Calculated properties

According to r2SCAN+rVV10 with HSE06 band edges, an α-Al(100)/tetragonal AgLaOS(102) stack (remark: this method failed a lab check: a barrier's change between two metals on one substrate) has an n-type SBH of 0.663 eV and a p-type SBH of 1.73 eV.

At the r2SCAN+rVV10 with HSE06 band edges level, a hexagonal Nb3Te4(10-10)/rhombohedral perovskite PrAlO3(10-14) stack (remark: this method failed a lab check: a barrier's change between two metals on one substrate; 4f levels left out) shows an n-type SBH of 1.02 eV and a p-type SBH of 4.42 eV.

At the r2SCAN+rVV10 with HSE06 band edges level, a tetragonal FePt(101)/monoclinic Nb2O5(100) stack (remark: this method failed a lab check: a barrier's change between two metals on one substrate) shows an n-type SBH of 0.478 eV and a p-type SBH of 3.63 eV.

At the r2SCAN+rVV10 with HSE06 band edges level, P-6m2 TaN(10-10) on Pnna GeAsSe(001), fit 2 (remark: this method failed a lab check: a barrier's change between two metals on one substrate) shows an n-type SBH of 1.73 eV and a p-type SBH of 0.552 eV.

According to r2SCAN+rVV10 with HSE06 band edges, Ir(111) bonded to andalusite-type Al2SiO5(101) has an n-type SBH of 3.40 eV.

According to r2SCAN with hybrid band edges, amorphous Ba0.8Be0.2O1 on 4H-SiC (remark: a learned potential made the glass; this method failed a lab check: barrier for electrons) has a band offset CBM(Ba0.8Be0.2O1) − CBM(4H-SiC) of -0.401 eV.

At the r2SCAN+rVV10 with HSE06 band edges level, a cubic YPd3(100)/cotunnite-type BaH2(001) stack, lattice match 2 (remark: this method failed a lab check: a barrier's change between two metals on one substrate) shows an n-type SBH of 0.845 eV and a p-type SBH of 3.04 eV.

At the r2SCAN+rVV10 with HSE06 band edges level, a cubic Laves phase YPt2(111)/trigonal AlPO4(0001) stack (remark: this method failed a lab check: a barrier's change between two metals on one substrate) shows an n-type SBH of 2.64 eV and a p-type SBH of 5.20 eV.

According to r2SCAN+rVV10 with HSE06 band edges, a cubic TiN(100)/monoclinic Cu2SnS3(010) stack (remark: this method failed a lab check: a barrier's change between two metals on one substrate) has an n-type SBH of 0.0465 eV and a p-type SBH of 0.556 eV.

According to r2SCAN+rVV10 with HSE06 band edges, R32 Ni3S2(10-11) on I4/mmm Ba3In2O6(001) (remark: this method failed a lab check: a barrier's change between two metals on one substrate) has an n-type SBH of 0.0257 eV and a p-type SBH of 2.09 eV.

At the r2SCAN with HSE06 band edges level, the Ge(111)–NbSi2 interface shows an n-type SBH of 0.579 eV and a p-type SBH of 0.0737 eV.

According to r2SCAN+rVV10 with HSE06 band edges, a cubic Sc3InN(110)/monoclinic LaTaO4(100) stack (remark: this method failed a lab check: a barrier's change between two metals on one substrate) has an n-type SBH of 0.166 eV and a p-type SBH of 4.83 eV.

At the r2SCAN+rVV10 with HSE06 band edges level, an orthorhombic Cu3Sn(100)/stannite-type Cu2CdGeTe4(110) stack (remark: this method failed a lab check: a barrier's change between two metals on one substrate) shows an n-type SBH of 0.324 eV and a p-type SBH of 0.202 eV.

At the r2SCAN+rVV10 with HSE06 band edges level, a CaF2-type NiSi2(111)/TiO2(100) [P4_2/mnm] stack, lattice match 4 (remark: this method failed a lab check: a barrier's change between two metals on one substrate) shows an n-type SBH of 0.464 eV and a p-type SBH of 2.91 eV.

According to r2SCAN with HSE06 band edges, the ZnS(110)–Ta interface (remark: this method failed a lab check: a barrier's change between two contacts on one III–V crystal; this method failed a lab check: a barrier's change between two nitrides or other such compounds on Si or Ge) has an n-type SBH of 0.814 eV and a p-type SBH of 2.54 eV. In experiments on Ta on ZnS, the Schottky barrier for electrons is 1.1 eV (300 K, n-type, highest reported value).

At the r2SCAN+rVV10 with HSE06 band edges level, a cubic NbN(100)/tetragonal PrOI(001) stack (remark: this method failed a lab check: a barrier's change between two metals on one substrate; 4f levels left out) shows an n-type SBH of 0.686 eV and a p-type SBH of 3.63 eV.

At the r2SCAN+rVV10 with HSE06 band edges level, Fm-3m Rh(111) on P63/mmc BaAgP(0001) (remark: this method failed a lab check: a barrier's change between two metals on one substrate) shows an n-type SBH of 0.952 eV and a p-type SBH of -0.217 eV.

At the r2SCAN+rVV10 with HSE06 band edges level, a tetragonal TaO2(100)/orthorhombic SrN6(011) stack (remark: this method failed a lab check: a barrier's change between two metals on one substrate) shows an n-type SBH of 1.35 eV and a p-type SBH of 3.56 eV.

At the r2SCAN+rVV10 with HSE06 band edges level, a D88 Ti5Si3(10-10)/tetragonal BaO2(001) stack (remark: this method failed a lab check: a barrier's change between two metals on one substrate) shows an n-type SBH of 1.41 eV and a p-type SBH of 2.45 eV.

According to r2SCAN+rVV10 with HSE06 band edges, an orthorhombic YGe3(010)/cubic CdSe(100) stack (remark: this method failed a lab check: a barrier's change between two metals on one substrate) has an n-type SBH of -0.172 eV and a p-type SBH of 1.56 eV.

According to r2SCAN+rVV10 with HSE06 band edges, a hexagonal Mg(10-10)/monoclinic Zn3Mo2O9(001) stack (remark: this method failed a lab check: a barrier's change between two metals on one substrate) has an n-type SBH of 0.875 eV and a p-type SBH of 3.53 eV.

According to r2SCAN+rVV10 with HSE06 band edges, a hexagonal TaB2(10-11)/α-Li2O(111) stack (remark: this method failed a lab check: a barrier's change between two metals on one substrate) has an n-type SBH of 3.30 eV and a p-type SBH of 3.37 eV.

According to r2SCAN with HSE06 band edges, Fe3Ge on SiGe(110) has an n-type SBH of 0.563 eV and a p-type SBH of 0.471 eV.

At the r2SCAN+rVV10 with HSE06 band edges level, a hexagonal Hf(0001)/tetragonal Ba2HfS4(110) stack, lattice match 2 (remark: this method failed a lab check: a barrier's change between two metals on one substrate) shows an n-type SBH of -0.585 eV and a p-type SBH of 2.21 eV.